Calculated properties

## amorphous phase of In-Ga-Zn-O with 1:3:2 cation stoichiometry, O atom (neighbours Ga at 1.87 Å (which has 4 O), Zn at 1.97 Å (4 O), In at 2.08 Å (4 O), Zn at 2.37 Å (5 O); 5.29 Å from the defect) at an O vacancy holding one H (charge 0; as H on metal; the missing O was bonded to 2 Ga and 1 Zn; nearest metals Ga at 1.9 Å, Zn at 1.9 Å, Ga at 2.5 Å, Ga at 3.2 Å and In at 3.4 Å)
HSE06 on r²SCAN geometries results
remark: a learned potential made the glass; this form is never the stable one in HSE06
local s spin magnetization inside the PAW sphere: 0.008 electrons
n_p↑ − n_p↓ within the atomic PAW sphere: 0.071 electrons

## low-density a-InGaZnO₄ model with ρ = 4.75 g·cm⁻³, Zn atom (neighbours O at 1.86, 1.88 and 1.91 Å; nearest metal Ga at 3.06 Å; 4.62 Å from the defect) at an O vacancy (charge +1; the missing O was bonded to 1 Ga and 2 Zn; nearest metals Ga at 1.8 Å, Zn at 2.6 Å, Zn at 2.8 Å, In at 3.0 Å and Ga at 3.7 Å)
LAK on r²SCAN geometries results
remark: a learned potential made the glass; this form is never the stable one in HSE06
local s spin magnetization inside the PAW sphere: 0.004 electrons
n_p↑ − n_p↓ within the atomic PAW sphere: 0.003 electrons
net spin of d character in the atom's projector augmented-wave sphere: 0.001 electrons

## indium zinc oxide (amorphous, 1 In per 5 Zn), Zn atom (neighbours O at 1.95, 2.00, 2.02 and 2.02 Å; nearest metal Zn at 2.74 Å; 2.42 Å from the defect) at interstitial H (charge 0; as H on metal; nearest metals Zn at 1.7 Å, Zn at 1.7 Å, Zn at 2.4 Å, Zn at 2.7 Å and Zn at 2.8 Å)
HSE06 on r²SCAN geometries results
remark: a learned potential made the glass; this form is never the stable one in HSE06
local s spin magnetization inside the PAW sphere: -0.002 electrons
n_p↑ − n_p↓ within the atomic PAW sphere: -0.002 electrons
net spin of d character in the atom's projector augmented-wave sphere: 0.001 electrons

## gallium zinc oxide (amorphous, 1 Ga per 1 Zn), O atom (neighbours Ga at 1.90 Å (which has 4 O), Zn at 1.99 Å (4 O), Zn at 2.00 Å (4 O), Zn at 2.04 Å (3 O); 3.24 Å from the defect) at an O vacancy holding one H (charge 0; as H on metal; the missing O was bonded to 1 Ga and 2 Zn; nearest metals Ga at 1.6 Å, Zn at 1.7 Å, Zn at 2.3 Å, Ga at 3.2 Å and Ga at 3.4 Å)
LAK on r²SCAN geometries results
remark: a learned potential made the glass; this form is never the stable one in HSE06
local s spin magnetization inside the PAW sphere: 0.003 electrons
n_p↑ − n_p↓ within the atomic PAW sphere: 0.043 electrons